Simulation summary

According to HSE06 with spin–orbit coupling, electrons in Cd4ZnO5 [R3m] has a thermoelectric power (TEP) at 300 K with doping of 1e+18 per cubic centimetre of -271 μV K⁻¹, a thermoelectric power (TEP) at 300 K with doping of 1e+19 per cubic centimetre of -106 μV K⁻¹ and a thermoelectric power (TEP) at 300 K with doping of 1e+20 per cubic centimetre of -30 μV K⁻¹.
At the r²SCAN with spin–orbit coupling level, MgPdPt2O6 [Cmmm] (remark: The undoped crystal's own electrons and holes change the coefficient by 10 μV/K or more up to 10¹⁹ per cm³ at 900 K, and the second set's often at heavier doping and lower temperature too. Those values hang on the gap, and on giving electrons and holes the same relaxation time. r2SCAN usually makes a gap too narrow. HSE06 gives these bands a gap of 2.18 eV) shows an undoped a-axis Seebeck coefficient at 600 K of -772 μV K⁻¹, an undoped a-axis Seebeck coefficient at 900 K of -587 μV K⁻¹, a Seebeck tensor component Sbb at 600 K without doping of -697 μV K⁻¹, a Seebeck tensor component Sbb at 900 K without doping of -585 μV K⁻¹, an intrinsic c-axis thermopower at 600 K of 617 μV K⁻¹ and an intrinsic c-axis thermopower at 900 K of 418 μV K⁻¹.
At the r²SCAN with spin–orbit coupling level, Zn4OS3 [P-43m] shows an intrinsic electrical conductivity divided by the relaxation time at 900 K of 0.00067 ×10¹⁸ per Ω m s.
According to r²SCAN with spin–orbit coupling, valence-band holes in BaMgF4 [Cmcm] (remark: The holes are so heavy that they may hop rather than move in bands, which the calculation assumes) has a thermoelectric power (TEP) at 600 K with doping of 1e+18 per cubic centimetre of 900 μV K⁻¹, a thermoelectric power (TEP) at 600 K with doping of 1e+19 per cubic centimetre of 702 μV K⁻¹, a thermoelectric power (TEP) at 600 K with doping of 1e+20 per cubic centimetre of 504 μV K⁻¹ and a thermoelectric power (TEP) at 600 K with doping of 1e+21 per cubic centimetre of 308 μV K⁻¹.